Calculations on Sn2Zn3O5 in R3m with PBEsol yield a formation energy from the elements of -1.2 eV/atom.